{"compound": "wurtzite GaN", "space_group": "P63mc", "system": "B on Ga's site next to interstitial F, charge 0, spin 1/2, about Cs symmetry", "method": "PBEsol on HSE06 geometries", "net spin magnetization summed over all B sites [electrons]": 0.01, "net spin magnetization summed over all F sites [electrons]": 0.07, "net spin magnetization summed over all Ga sites [electrons]": 0.02, "net spin magnetization summed over all N sites [electrons]": 0.89}
{"compound": "CHCCCH adsorbed on Rh(100)", "method": "detailed balance with unit sticking on r2SCAN+rVV10//rev-vdW-DF2", "remark": "the same calculation in rev-vdW-DF2 missed its lab check on binding energies", "lg(k_des/s⁻¹) at T = 200 °C": -41.0, "lg(k_des/s⁻¹) at T = 300 °C": -30.7, "lg(k_des/s⁻¹) at T = 400 °C": -23.4}
{"compound": "(101) face of α-cristobalite SiO2 carrying 4.9 NH2 per nm²", "system": "etch step (*O)SiF3 + H2O(g) → *OH + SiF3(OH)(g) (H2O breaking the last Si-O back bond; once the site has reacted with 2 HF), 1.63 nm² cell", "method": "transition-state theory on rev-vdW-DF2//r2SCAN+rVV10", "remark": "r2SCAN+rVV10 missed its lab check on barriers; the surface is metastable, as it has a lower form", "log10 of the reaction rate per free site in s⁻¹ from the gas phase at 1 Torr and 25 °C": -8.9, "log10 of the reaction rate per free site in s⁻¹ from the gas phase at 1 Torr and 250 °C": -4.6, "log10 of the reaction rate per free site in s⁻¹ from the gas phase at 1 Torr and 600 °C": -2.2, "log10 of the rate constant in s⁻¹ for reaction from the adsorbed state at 25 °C": -4.9, "log10 of the rate constant in s⁻¹ for reaction from the adsorbed state at 250 °C": 2.8, "log10 of the rate constant in s⁻¹ for reaction from the adsorbed state at 600 °C": 6.9}
{"compound": "TiSi2", "space_group": "Cmcm, #63", "system": "S trapped at a vacancy of Ti, S next to 8 Si, including the vacancy's formation, S taken from H2S with release of H2, removed Ti referred to the pure element", "method": "r2SCAN+rVV10 on rescaled r2SCAN geometries", "remark": "not checked against measurements", "E_sol (no ZPE) [eV]": 4.84, "zero-point-corrected dissolution energy (zero-point term from r²SCAN) [eV]": 4.75}